First-principles data

| Formula | Space group | Theory | Result |
|---|---|---|---|
| CsTl2SbF6 | No. 2 | r2SCAN+rVV10 | formation energy from the elements -2.4 eV/atom |
| CoTiTe2 | No. 64 | r2SCAN+rVV10 | volume 23 A^3/atom |
| InSCl | No. 11 | r2SCAN | net magnetization 0.0 μ_B/atom |
| GeAs2Te4 | No. 166 | r2SCAN+rVV10 | net magnetization 0.0 μ_B/atom |